PBE+D3(BJ) predicts that zirconium(IV) sulfide (P3̄m1) (under biaxial strain of -0.5% in the (0001) plane) has an out-of-plane strain ε⊥ for the (0001) orientation of 0.195 %.

PBE+D3(BJ) gives AsB₃Ga₂N₄ (R3m) (under biaxial strain of -1.2% in the (0001) plane) an out-of-plane strain ε⊥ for the (0001) orientation of 0.045 %.

PBE+D3(BJ) gives Hf₂Pt₂SSe₇ (P3m1) (under biaxial strain of -0.75% in the (0001) plane) an out-of-plane strain ε⊥ for the (0001) orientation of 0.630 %.

PBEsol predicts that rhombohedral antimony (under biaxial strain of +1% in the (0001) plane) has an out-of-plane strain ε⊥ for the (0001) orientation of -1.009 %.